Computed values

crystal & space group & system & theory & remark & result & lab value \\
\hline
Cu2PbO2 & C2/c & -0.75% biaxial strain in the (010) plane & DFT (PBE) & doubtful & hole mass (harmonic mean over directions) 1.403 m_e & - \\
ordered WSe$_{1.75}$Te$_{0.25}$ & #8 & -1.2% biaxial strain in the (100) plane & GFN1-xTB (tight binding) & - & hole mass (harmonic mean over directions) 1.203 m_e; energy relative to the unstrained cell 3.399 meV/atom; mean in-plane stress, positive in tension -2.438 GPa & - \\
MgIn2H8 & P-3m1 & - & DFT (LDA) & - & hole mass (harmonic mean over directions) 0.813 m_e & - \\
GeTe & - & sheet & WC & - & hole mass (harmonic mean over directions) 0.151 m_e & - \\
MgPbHfTiO$_{6}$ & #216 & - & DFT (PBE) & doubtful & hole mass (harmonic mean over directions) 1.236 m_e & - \\
Sn5S3Se7 & Cm & +2.4% biaxial strain in the (010) plane, other dimensions held & PBE+D3(BJ) & doubtful & hole mass (harmonic mean over directions) 1.038 m_e & - \\
scandium(III) selenide & #62 & +1% biaxial strain in the (100) plane & DFT (PBE) & doubtful: the gap is so narrow that the bands may be inverted & hole mass (harmonic mean over directions) 0.526 m_e & - \\
Cd$_{2}$MgSe$_{3}$ & #156 & +4.5% uniaxial strain along [1-100], other dimensions held & DFT (PBE) & - & hole mass (harmonic mean over directions) 0.247 m_e; uniaxial stress, positive in tension 3.202 GPa & - \\
RbSn$_{2}$Sb$_{3}$O$_{12}$ & #148 & - & DFT (r2SCAN) & doubtful & hole mass (harmonic mean over directions) 6.041 m_e & - \\
TiO2(B) & C2/m & -3% uniaxial strain along [010] & DFT (PBEsol) & doubtful & hole mass (harmonic mean over directions) 2.890 m_e & unstrained TiO2 (anatase, I41/amd): hole mass = 0.8 m_e \\
HfGeTe$_{4}$ & #36 & - & DFT (r2SCAN) & - & hole mass (harmonic mean over directions) 0.376 m_e & - \\
monoclinic InGaO$_{3}$ & - & +0.8% biaxial strain in the (001) plane & DFT (PBEsol) & doubtful & hole mass (harmonic mean over directions) 1.863 m_e & - \\
Mg$_{3}$F$_{2}$Br$_{4}$ & #139 & -1.2% biaxial strain in the (001) plane & RPBE & - & hole mass (harmonic mean over directions) 1.582 m_e; energy relative to the unstrained cell 1.472 meV/atom; mean in-plane stress, positive in tension -0.639 GPa & - \\
ordered ZnS$_{0.5}$Se$_{0.25}$Te$_{0.25}$ & #160 & - & DFT (PBEsol) & - & hole mass (harmonic mean over directions) 0.240 m_e & - \\
MgZn5O6 & R3 & - & BLYP & - & hole mass (harmonic mean over directions) 0.627 m_e & - \\
MgSn$_{5}$O$_{6}$ & #8 & - & DFT (LDA) & - & hole mass (harmonic mean over directions) 0.846 m_e & - \\